DFT results

Tl3(BH4)Br2 [Cmcm]
functional: r²SCAN+rVV10
calculated band-gap energy: 2.81 eV

Sr2NI [R-3m]
functional: hybrid DFT (HSE06)
calculated band-gap energy: 2.84 eV

NbV2 [Fd-3m]
functional: DFT (PBE)
calculated band-gap energy: 0.00 eV

Rb2Ti2O5 [C2/m]
functional: hybrid DFT (HSE06)
calculated band-gap energy: 5.26 eV